Computed values

Compound; Space group; Case; Theory; Remark; Result
BaAl2S2Se2; Cccm; O_S, 1/8 substitution; HSE; -; "calculated width of the largest electronic gap close to E_F 4.230 eV; calculated energy gap between occupied and unoccupied states 4.230 eV"
Mn11FePt4Pd2Ni2; I4mm; -; GGA-PBEsol; doubtful; "mass density 11.18 g/cc; nearest-neighbor distance averaged over all atoms 2.552 Å; unit-cell parameter a 3.982 Å; lattice parameter c 33.18 Å; average distance from Fe to its 12 nearest neighbors 2.583 Å; average distance from Mn to its 12 nearest neighbors 2.660 Å"